First-principles data

crystal & theory & remark & electron barrier [eV] & hole barrier [eV] \\
\hline
ZrIr3 on c-BN(001) & r2SCAN with HSE06 band edges & this method failed its lab check & 3.79 & 2.00 \\